Calculated properties

- a-SiO2 terminated by OH at an areal density of 4.1 nm⁻², band of the O-H stretch of OH bonded to Si (2 modes per cell) at the reacting site before the step O-H* + SiMe3(OMe) → O-SiMe2(OMe)* + CH4, cell area 1.5 nm²: r2SCAN+rVV10 (remark: such values missed their lab check in r2SCAN+rVV10; one small patch, and a learned potential made the glass) intensity-weighted centroid of the harmonic frequencies 3847 1/cm, anharmonic wavenumber estimated from a Morse potential 3662 1/cm, harmonic vibrational frequency upon H-to-D isotopic substitution 2801 1/cm